[SevenNet-0+D3(BJ) (machine-learned potential)] monoclinic TeSe3O8 (Pm) (remark: doubtful: the cell and its end members may not have kept one structure): mixing enthalpy with respect to Pmc21 SeO2 and Pmc21 TeO2 = 6.837 meV/atom